First-principles data

With RPBE + Boltzmann transport with electron-phonon scattering, we obtain for B2 NiAl [Pm-3m] (remark: the same calculation in r2SCAN missed its lab check on Hall coefficients for a constant mean free path) an ordinary low-field Hall coefficient RH at 295 K (negative for electrons) of 0.341 ×10⁻¹⁰ m³/C and a Hall mobility limited by electron-phonon scattering at T = 295 K of 5.7 cm²/(V s).

With r2SCAN + Boltzmann transport with a constant relaxation time, we obtain for LaPd2Sb2 [P4/nmm] (r2SCAN structure) (remark: this method missed its lab check on Hall coefficients for a constant mean free path) an ordinary low-field Hall coefficient RH for B ∥ a at 295 K (negative for electrons) of 6.65 ×10⁻¹⁰ m³/C, a low-field ordinary Hall coefficient RH at 295 K for B ∥ c of -1.99 ×10⁻¹⁰ m³/C and an orientation-averaged normal Hall coefficient at 295 K (low field, negative for n-type conduction) of 3.77 ×10⁻¹⁰ m³/C.